When Y3Cu4Si2 [P-62m] is calculated with r2SCAN, the mean interband ε2 from 800 to 2500 nm is 18.

We ran r2SCAN+rVV10 on Rb₂Ca₂BiAs [P4mm, #99] and found that its mean electron mass is 0.22 m_e.

When LaCe2O4I [P4/mmm] is calculated with r2SCAN+U, the net moment is 0.25 μB/atom.

We ran r2SCAN + SOC on CsK2AsF6 [P21/c] and found that its valence spin splitting is 0.00 meV, its valence spin splitting coefficient α is 0.00 eV Å, its conduction spin splitting is 0.00 meV and its conduction spin splitting coefficient α is 0.00 eV Å.

When Mn₄Ni₅Zn [P4/mmm, #123] is calculated with r2SCAN, the energy of formation is -0.28 eV/atom.

When Ba₃MnTa₄O₁₅ [P4/mbm, #127] is calculated with r2SCAN+U, the electron mass (along c) is 0.21 m_e.

We ran r2SCAN on SrRhCuIn [R3m] and found that its electrons per atom (filled shells, In 5p) is 2.6 and its band centre from the Fermi level (filled shells, In 5p) is -2.59 eV.

We ran r2SCAN on Rh₂SiSb [P2₁/m, #11] and found that its states at the Fermi level is 0.17 per eV per atom.